Calculations on Na2InO2F (space group Pmmn) with DFT-r2SCAN yield an average volume per atom of 12.2 Å³ per atom.
With DFT-r2SCAN, we obtain for intermetallic Mg3Rh2Pt (space group #65) an average volume per atom of 14.9 Å³ per atom.
Calculations on intermetallic YRhAl3 (space group #62) with DFT-r2SCAN yield an average volume per atom of 18.6 Å³ per atom.
Calculations on La2Ga3Al5 (space group Ibam) with DFT-r2SCAN yield an average volume per atom of 20.7 Å³ per atom.
Calculations on intermetallic WCoNi2 (space group #119) with DFT-r2SCAN yield an average volume per atom of 11.6 Å³ per atom.
Calculations on intermetallic NiPd5Zn2 (space group #55) with DFT-r2SCAN yield an average volume per atom of 14.1 Å³ per atom.
Calculations on intermetallic YSc2Cu (space group #62) with DFT-r2SCAN yield an average volume per atom of 23.3 Å³ per atom.
With DFT-r2SCAN, we obtain for intermetallic YPdAl6 (space group #123) an average volume per atom of 18.7 Å³ per atom.
Calculations on the copper manganese chromium oxide Cu2MnCr3O8 (space group #166) with r2SCAN+U yield an average volume per atom of 10.3 Å³ per atom.
Calculations on Ba6I3SbTe2 (space group #12) with r2SCAN+rVV10 yield an average volume per atom of 43.0 Å³ per atom.
With DFT-r2SCAN, we obtain for intermetallic V2CoNi5 (space group #55) an average volume per atom of 10.9 Å³ per atom.
Calculations on Ag2S2Se2SnSr (space group #5) with r2SCAN+rVV10 yield an average volume per atom of 24.9 Å³ per atom.
Calculations on intermetallic BaCa2Cu (space group #63) with DFT-r2SCAN yield an average volume per atom of 37.8 Å³ per atom.
Calculations on the cesium plutonium bromide CsPu2Br6 (space group #12) with r2SCAN+rVV10 yield an average volume per atom of 41.5 Å³ per atom.
Calculations on the dysprosium rhenium boride Dy2ReB6 (space group #55) with DFT-r2SCAN yield an average volume per atom of 10.8 Å³ per atom.
With r2SCAN+rVV10, we obtain for Ba4OP3Rb (space group #140) an average volume per atom of 29.6 Å³ per atom.
Calculations on intermetallic ThV2Al20 (space group #227) with DFT-r2SCAN yield an average volume per atom of 16.4 Å³ per atom.
Calculations on the barium nickel cobalt nitride Ba2NiCoN2 (space group #47) with DFT-r2SCAN yield an average volume per atom of 18.7 Å³ per atom.
With DFT-r2SCAN, we obtain for intermetallic Sc3Pd2In3 (space group #189) an average volume per atom of 20.3 Å³ per atom.
With r2SCAN+rVV10, we obtain for K2Y2NpS6 (space group C2/m) an average volume per atom of 27.8 Å³ per atom.
With DFT-r2SCAN, we obtain for the palladium gold sulfide PdAuS2 (space group #166) an average volume per atom of 20.1 Å³ per atom.
With DFT-r2SCAN, we obtain for Cs4KPu3O12 (space group Immm) an average volume per atom of 17.8 Å³ per atom.
With DFT-r2SCAN, we obtain for the hafnium titanium palladium antimonide Hf2TiPd4Sb4 (space group #6) an average volume per atom of 20.2 Å³ per atom.
With DFT-r2SCAN, we obtain for the lanthanum rhodium boride La2Rh9B6 (space group #191) an average volume per atom of 13.9 Å³ per atom.